DFT results

* a shorted capacitor of wurtzite Al0.67Sc0.33N (0001) between Pt(111) electrodes, 8 cation planes thick, ordered alloy with zigzag chains of the rarer cation, fcc Pt strained to fit the film, single domain, with 1/3 O added for each outermost cation at its top interface, polarized away from the top interface: RPBE on r²SCAN+rVV10 geometries (remark: not checked against measurements; an interface reacted) change in electron barrier height at the top interface relative to the stoichiometric interface -0.31 eV
* a shorted capacitor of tetragonal (P4mm) PbTiO3 (001) between Pt(001) electrodes, 17 cation planes thick, ending in PbO, fcc Pt strained to fit the film, abrupt single-domain model, with Ba in place of all the outermost cations at its top interface, polarized away from the top interface: LDA on r²SCAN+rVV10 geometries (remark: not checked against measurements) change in electron barrier height at the top interface relative to the stoichiometric interface 0.16 eV
* a shorted capacitor of polar (Pca21) ZrO2 (001) between Ti-ended TiN(111) electrodes, 8 cation planes thick, rock-salt TiN strained to fit the film, abrupt single-domain model, polarization counted from cubic fluorite, with 1/2 O added for each outermost cation at its top interface, polarized away from the top interface: LDA on r²SCAN+rVV10 geometries (remark: not checked against measurements; a band edge is near the Fermi level in r2SCAN+rVV10, so carriers may spill into the film; electrons in the film probably pin an interface's barrier; a band edge is near the Fermi level in r2SCAN+rVV10, so carriers may spill into the film in the reference capacitor; electrons in the film probably pin an interface's barrier in the reference capacitor) change in electron barrier height at the top interface relative to the stoichiometric interface -0.21 eV
* shorted metal-ferroelectric-metal structure of Pca2_1 HfO2(001) with Mo(110) as top and bottom electrodes, 8 cation planes thick, bcc Mo strained to fit the film, abrupt single-domain model, polarization counted from cubic fluorite, with 1/2 N added for each outermost cation at its top interface, polarized away from the top interface: TASK on r²SCAN+rVV10 geometries (remark: not checked against measurements) change in electron barrier height at the top interface relative to the stoichiometric interface 0.03 eV
* ferroelectric Pca2_1 Hf0.5Zr0.5O2(001) film sandwiched between O-terminated RuO2(100) electrodes under short-circuit conditions, 8 cation planes thick, ordered alloy, rutile RuO2 strained to fit the film, abrupt single-domain model, polarization counted from cubic fluorite, with 1/2 O removed and 1/2 F added for each outermost cation at its top interface, polarized toward the top interface: LDA on r²SCAN+rVV10 geometries (remark: not checked against measurements; an electrode reconstructed; sensitive to spin in the reference capacitor; the reference film became distorted at an interface) change in electron barrier height at the top interface relative to the stoichiometric interface 0.09 eV
* polar o-phase (Pca21) Hf0.5Zr0.5O2(001) with RuAl(110) top and bottom contacts shorted together, 8 cation monolayers, ordered alloy, CsCl-type RuAl adapted to the film's in-plane lattice, sharp single-domain model, polarization taken relative to cubic fluorite, top interface with 1/2 additional H per outermost cation, polarization pointing from the bottom interface toward the top: RPBE on r²SCAN+rVV10 geometries (remark: not checked against measurements) change in electron barrier height at the top interface relative to the stoichiometric interface 0.22 eV
* a shorted capacitor of polar (Pca21) Hf0.5Zr0.5O2 (001) between Ti-ended TiN(111) electrodes, 8 cation planes thick, ordered alloy, rock-salt TiN strained to fit the film, abrupt single-domain model, polarization counted from cubic fluorite, with Hf in place of all the outermost cations at its top interface, polarized away from the top interface: RPBE on r²SCAN+rVV10 geometries (remark: not checked against measurements; the film became distorted at an interface; the reference film became distorted at an interface) change in electron barrier height at the top interface relative to the stoichiometric interface -0.10 eV
* MFM capacitor at 0 V (ferroelectric: Pca21 Hf0.5Zr0.5O2 (111), both electrodes: Pt (111)), 6 cation planes thick, ordered alloy, fcc Pt strained to fit the film, abrupt single-domain model, polarization counted from cubic fluorite, with Ta in place of all the outermost cations and 1/2 O added for each outermost cation at its top interface, polarized away from the top interface: LDA on r²SCAN+rVV10 geometries (remark: not checked against measurements; an electrode reconstructed; an electrode reconstructed in the reference capacitor) change in electron barrier height at the top interface relative to the stoichiometric interface -0.50 eV
* shorted metal-ferroelectric-metal structure of Pca2_1 ZrO2(001) with Mo(110) as top and bottom electrodes, 8 cation planes thick, bcc Mo strained to fit the film, abrupt single-domain model, polarization counted from cubic fluorite, with 1 O removed for each outermost cation at its top interface, polarized toward the top interface: PBEsol on r²SCAN+rVV10 geometries (remark: not checked against measurements) change in electron barrier height at the top interface relative to the stoichiometric interface -0.81 eV
* MFM capacitor at 0 V (ferroelectric: Pca21 Hf0.5Zr0.5O2 (111), both electrodes: Ir (111)), 6 cation planes thick, ordered alloy, fcc Ir strained to fit the film, abrupt single-domain model, polarization counted from cubic fluorite, with 1/2 O removed and 1/2 F added for each outermost cation at its top interface, polarized toward the top interface: LDA on r²SCAN+rVV10 geometries (remark: not checked against measurements) change in electron barrier height at the top interface relative to the stoichiometric interface -0.21 eV
* SrRuO3/t-PbTiO3 (P4mm)/SrRuO3 (001) junction with SrO-terminated electrodes at zero bias (short circuit), 17 cation planes thick, ending in TiO2, cubic perovskite SrRuO3 strained to fit the film, abrupt single-domain model, with Nb in place of all the outermost cations at its top interface, polarized away from the top interface, reached by spontaneous reversal from the opposite polarity: r²SCAN+rVV10 (remark: not checked against measurements; sensitive to the k-mesh; carriers spilled into the film in r2SCAN+rVV10, so barriers and fields reflect a pinned band edge, not the interface; electrons in the film probably pin an interface's barrier; sensitive to spin in the reference capacitor; a band edge is near the Fermi level in r2SCAN+rVV10, so carriers may spill into the film in the reference capacitor) shift of the top interface's electron barrier from the stoichiometric interface's (with the stoichiometric capacitor polarized the opposite way) 0.30 eV
* shorted metal-ferroelectric-metal structure of Pca2_1 Hf0.5Zr0.5O2(001) with W(110) as top and bottom electrodes, 8 cation planes thick, ordered alloy, bcc W strained to fit the film, single domain, polarization counted from cubic fluorite, with Sn in place of all the outermost cations at its top interface, polarized away from the top interface: PBEsol on r²SCAN+rVV10 geometries (remark: not checked against measurements; an interface reacted) change in electron barrier height at the top interface relative to the stoichiometric interface 0.78 eV
* shorted metal-ferroelectric-metal structure of Pca2_1 Hf0.5Zr0.5O2(001) with Mo(110) as top and bottom electrodes, 8 cation planes thick, ordered alloy, bcc Mo strained to fit the film, abrupt single-domain model, polarization counted from cubic fluorite, with Zr in place of all the outermost cations at its top interface, polarized toward the top interface: TASK on r²SCAN+rVV10 geometries (remark: not checked against measurements) change in electron barrier height at the top interface relative to the stoichiometric interface 0.74 eV
* shorted metal-ferroelectric-metal structure of Pca2_1 ZrO2(111) with Ru(0001) as top and bottom electrodes, 6 cation planes thick, hcp Ru strained to fit the film, abrupt single-domain model, polarization counted from cubic fluorite, with 1/2 N added for each outermost cation at its top interface, polarized toward the top interface: TASK on r²SCAN+rVV10 geometries (remark: not checked against measurements) change in electron barrier height at the top interface relative to the stoichiometric interface 0.20 eV
* a shorted capacitor of polar (Pca21) HfO2 (001) between Ti-ended TiN(111) electrodes, 8 cation planes thick, rock-salt TiN strained to fit the film, abrupt single-domain model, polarization counted from cubic fluorite, with 1/2 O removed and 1/2 N added for each outermost cation at its top interface, polarized toward the top interface: r²SCAN+rVV10 (remark: not checked against measurements; a band edge is near the Fermi level in r2SCAN+rVV10, so carriers may spill into the film; electrons in the film probably pin an interface's barrier) change in electron barrier height at the top interface relative to the stoichiometric interface -1.00 eV